Simulation summary

Crystal, Space group, Functional, Result
BeHgS2, I-42d, DFT (r2SCAN), hydrostatic piezoelectric coefficient d_h 0.0 pC/N; maximum shear piezoelectric coefficient 8.05 pC/N; max. thickness-shear k² 2.5 %
Ga3SiCN3, Pm, DFT (r2SCAN), hydrostatic piezoelectric coefficient d_h 0.465 pC/N; maximum shear piezoelectric coefficient 3.0 pC/N; max. thickness-shear k² 1.5 %
AlAgSiO4, R3c, DFT (r2SCAN), hydrostatic piezoelectric coefficient d_h 0.3 pC/N; minimum principal converse piezoelectric coefficient d with the field along the polar axis -2.01 pC/N; maximum shear piezoelectric coefficient 6.8 pC/N; max. thickness-shear k² 3.9 %
CdCu2SiS4, I-42m, DFT (r2SCAN), hydrostatic piezoelectric coefficient d_h 0.0 pC/N; maximum shear piezoelectric coefficient 7.7 pC/N; max. thickness-shear k² 2.7 %; thin-film sensor figure of merit (FOM) under substrate clamping 3.7 GV/m
Mg3Ge9B36C, R3m, DFT (r2SCAN), hydrostatic piezoelectric coefficient d_h 5.3 pC/N; minimum principal converse piezoelectric coefficient d with the field along the polar axis -0.6 pC/N; maximum shear piezoelectric coefficient 5.2 pC/N; max. thickness-shear k² 2.4 %
wurtzite MgSe, P63mc, r²SCAN+rVV10, hydrostatic piezoelectric coefficient d_h 0.8 pC/N; minimum principal converse piezoelectric coefficient d with the field along the polar axis -5.2 pC/N; maximum shear piezoelectric coefficient 14.8 pC/N; max. thickness-shear k² 6.8 %
AgMg2GaTe4, I-42m, r²SCAN+rVV10, hydrostatic piezoelectric coefficient d_h 0.0 pC/N; maximum shear piezoelectric coefficient 5.4 pC/N; max. thickness-shear k² 0.7 %; thin-film sensor figure of merit (FOM) under substrate clamping 1.4 GV/m
GaScO3, P63cm, DFT (r2SCAN), hydrostatic piezoelectric coefficient d_h 0.8 pC/N; minimum principal converse piezoelectric coefficient d with the field along the polar axis -0.84 pC/N; maximum shear piezoelectric coefficient 2.7 pC/N; max. thickness-shear k² 0.5 %
wurtsalt ZrZnN2, -, DFT (r2SCAN), hydrostatic piezoelectric coefficient d_h 0.7 pC/N; minimum principal converse piezoelectric coefficient d with the field along the polar axis -0.42 pC/N; maximum shear piezoelectric coefficient 23.5 pC/N; max. thickness-shear k² 8.5 %
La(IO3)3, Cc, DFT (r2SCAN), hydrostatic piezoelectric coefficient d_h 8.65 pC/N; maximum shear piezoelectric coefficient 17.7 pC/N; max. thickness-shear k² 5.4 %
HgNa2SiO4, I-42m, DFT (r2SCAN), hydrostatic piezoelectric coefficient d_h 0.0 pC/N; maximum shear piezoelectric coefficient 23.3 pC/N; max. thickness-shear k² 17.2 %
ordered Ge0.125Si0.875, P-43m, DFT (r2SCAN), hydrostatic piezoelectric coefficient d_h 0.0 pC/N; maximum shear piezoelectric coefficient 0.1 pC/N; max. thickness-shear k² 0.0 %
wurtz-stannite CdLi2GeO4, -, DFT (r2SCAN), hydrostatic piezoelectric coefficient d_h 0.7 pC/N; minimum principal converse piezoelectric coefficient d with the field along the polar axis -5.6 pC/N; maximum shear piezoelectric coefficient 16.7 pC/N; max. thickness-shear k² 14.6 %
ordered In0.25Al0.75N, Cm, DFT (r2SCAN), hydrostatic piezoelectric coefficient d_h 0.4 pC/N; maximum shear piezoelectric coefficient 7.1 pC/N; max. thickness-shear k² 6.4 %
CaZrO3 (calcium zirconate), R3c, DFT (r2SCAN), hydrostatic piezoelectric coefficient d_h 6.3 pC/N; minimum principal converse piezoelectric coefficient d with the field along the polar axis -2.8 pC/N; maximum shear piezoelectric coefficient 16.7 pC/N; max. thickness-shear k² 9.5 %
Ga4Ca3O9, Cmm2, r²SCAN+rVV10, hydrostatic piezoelectric coefficient d_h 1.2 pC/N; minimum principal converse piezoelectric coefficient d with the field along the polar axis -0.8 pC/N; maximum shear piezoelectric coefficient 7.3 pC/N; max. thickness-shear k² 2.2 %